Calculated properties

| crystal | symmetry | system | theory | remark | result | lab value |
|---|---|---|---|---|---|---|
| ordered Mg0.5Zn0.5O | P3m1 | - | HSE06@PBE | - | calculated electronic band gap 3.46 eV | Mg0.5Zn0.5O (alloy): band gap 4.5 eV (film, metastable solid solution) |
| MnGa | P2_13 | - | PBEsol | - | DOS near EF (about ±0.2 eV) 0.878 states/eV per atom; spin polarization near EF -24.71 %; highest spin magnetic moment among all atomic sites 2.036 μ_B | - |
| scheelite-type KO4I (001) surface | - | 9.7 Å film | PET-OMat-S (machine-learned potential) | - | surface formation energy 0.14 J m⁻² | - |
| MgSnAs2 | R3m | (11-20) surface, 4.3 Å film | PBEsol | - | conduction band minimum below the vacuum level 4.18 eV | - |
| Cd5AgIn2 | I4/mmm | - | SevenNet-0 (machine-learned potential) | doubtful: the cell and its end members may not have kept one structure | excess enthalpy over a mechanical mixture of Pm-3m Ag3In and Pm-3m Cd3In 4.074 meV/atom | - |
| pilsenite (Bi4Te3) | R-3m | P substituting for Te (6-fold site), 16.7% P | PBE+D3(BJ) | doubtful | c-axis lattice parameter 41.61 angstrom | - |
| Be3Zn3Se3Te2S | P31m | - | PBEsol | - | cell volume per atom 20.8 A^3/atom | - |
| BaSrBi3Sb3 | P-4m2 | - | MACE-MPA-0 (machine-learned potential) | - | cell volume per atom 32.2 A^3/atom | - |
| orthorhombic molybdenum hemicarbide (010) surface | - | 9.1 Å film | revPBE | doubtful: it includes the strain energy of another functional's geometry | surface formation energy 2.94 J m⁻² | - |
| Sn2SiGe3 (010) surface | Cm | 8.4 Å film, hydrogen-capped | PBEsol+D3(BJ) | - | conduction band minimum below the vacuum level 3.56 eV | - |
| AuAl (010) surface | P2_1/m | 7.0 Å film | PBE | - | calculated electronic band gap 0.00 eV | bulk AuAl (monoclinic B31, P21/m): band gap 0 eV (metallic, no gap) |
| ZrCoBi | F-43m | (110) surface, 6.5 Å film | PBEsol | - | work function Φ 4.04 eV | - |